{"formula": "the reaction MoO2(acac)2* → MoO2(CH3C(O)CC(CH3)O)(acac)* + H* on Mo(110) precovered with 4.6 O per nm²", "case": "1.75 nm² cell, acac: acetylacetonate", "xc": "optB88-vdW//rev-vdW-DF2", "remark": "the same calculation in rev-vdW-DF2 missed its lab check on clean surfaces' barriers", "activation energy from the adsorbed reactant [eV]": 0.73, "TS energy vs. gas-phase reactant [eV]": -4.74, "ΔE_a,app (covered − clean), with gas-phase reference states [eV]": 0.53}
{"formula": "reaction Al(CH3)2(Cp)* → Al(CH3)2* + (Cp)* on Al-terminated D023-ZrAl3(110)", "xc": "RPBE//rev-vdW-DF2", "remark": "the barrier may be far too high, as the path may not begin at the reactant's lowest pose", "activation energy from the adsorbed reactant [eV]": 0.36, "TS energy vs. gas-phase reactant [eV]": 0.23}
{"formula": "(CH3)3CNH2* → CH3C(CH2)(CH3)NH2* + H* on Ru(0001) precovered with 11.8 F/nm²", "case": "1.02 nm² cell", "xc": "optB88-vdW//rev-vdW-DF2", "remark": "the same calculation in rev-vdW-DF2 missed its lab check on clean surfaces' barriers; the barrier may be too high, as the path starts above the reactants' lowest state", "activation energy from the adsorbed reactant [eV]": 1.51, "ΔE_a,app (covered − clean), with gas-phase reference states [eV]": 0.26}
{"formula": "the reaction CH3CH2CHC* → CH3CHCHC* + H* on Si-terminated HfSi(210) (axes b < c < a)", "xc": "rev-vdW-DF2", "remark": "this method missed its lab check", "activation energy from the adsorbed reactant [eV]": 0.49}
{"formula": "the reaction Ti(N(CH3)2)2Cl2* → Ti(N(CH3)2)2Cl* + Cl* on Si-terminated C54-TiSi2(111) precovered with 5.1 I per nm²", "case": "1.36 nm² cell", "xc": "optB88-vdW//rev-vdW-DF2", "remark": "the same calculation in rev-vdW-DF2 missed its lab check on clean surfaces' barriers; the barrier may be too high, as the path starts above the reactants' lowest state; the layer rearranges into a higher form than its reference, and a lower one may exist", "activation energy from the adsorbed reactant [eV]": 0.36}
{"formula": "splitting of surface-bound SiH2Cl2 into adsorbed SiH2Cl and one chlorine adatom on the silicon-terminated (110) face of Mo3Si precovered with 7.4 bromine atoms per square nanometer", "case": "1.35 nm² cell", "xc": "RPBE//rev-vdW-DF2", "remark": "the reactant is unbound in this method, so this means little", "activation energy from the adsorbed reactant [eV]": 3.29}
{"formula": "CH3OH* → CH2OH* + H* on Ir(111) precovered with 2.9 CH2CHCH2/nm²", "case": "1.03 nm² cell", "xc": "RPBE//rev-vdW-DF2", "remark": "the reactant is unbound in this method, so this means little", "activation energy from the adsorbed reactant [eV]": 1.28}
{"formula": "decomposition of surface-bound AlH(CH3)2 to surface-bound Al(CH3)2 and H on Al-terminated RuAl(100) bearing an EtCp precoverage of 2.5 per nm²", "case": "1.61 nm² cell", "xc": "optB88-vdW//rev-vdW-DF2", "remark": "the same calculation in rev-vdW-DF2 missed its lab check on clean surfaces' barriers; the layer rearranges into a higher form than its reference, and a lower one may exist; the search may have missed a lower arrangement of the layer", "activation energy from the adsorbed reactant [eV]": 1.47, "TS energy vs. gas-phase reactant [eV]": 0.22}
{"formula": "reaction Al(CH3CH(CH2)CH3)(acac)* → Al(acac)* + CH3CH(CH2)CH3* on Al/Cu-terminated η2-CuAl(001) (axes b < c < a)", "case": "acac: acetylacetonate", "xc": "RPBE//rev-vdW-DF2", "remark": "the barrier may be too low, as DFT didn't follow the whole path; a much lower path may exist", "activation energy from the adsorbed reactant [eV]": 1.48}
{"formula": "the reaction Ru(cyclo[CCHCHCHCH])* → Ru* + cyclo[CCHCHCHCH]* on Ru/Si-terminated CsCl-type RuSi(110) precovered with 14.4 Si per nm²", "case": "0.97 nm² cell", "xc": "rev-vdW-DF2", "remark": "this method missed its lab check on clean surfaces' barriers; the surface itself rearranges; the layer rearranges into a higher form than its reference, and a lower one may exist; an adsorbed state may be short-lived; only an estimate, as no saddle converged", "activation energy from the adsorbed reactant [eV]": 2.11}
{"formula": "adsorbed Al(CH3)2ClI → adsorbed Al(CH3)2Cl + adsorbed I on θ-CuAl2(101) with Al/Cu termination", "xc": "optB88-vdW//rev-vdW-DF2", "remark": "the same calculation in rev-vdW-DF2 missed its lab check", "activation energy from the adsorbed reactant [eV]": 0.30}
{"formula": "SiHCl3(ads) → SiHCl2(ads) + Cl(ads) on RhSi(011) (MnP structure, b < a < c), Si termination, Si precoverage 12.6 nm⁻²", "case": "1.58 nm² cell", "xc": "r2SCAN+rVV10//rev-vdW-DF2", "remark": "the same calculation in rev-vdW-DF2 missed its lab check on clean surfaces' barriers; the search may have missed a lower arrangement of the layer; the saddle is mainly another motion than the bond's breaking", "activation energy from the adsorbed reactant [eV]": 0.48, "TS energy vs. gas-phase reactant [eV]": 0.04}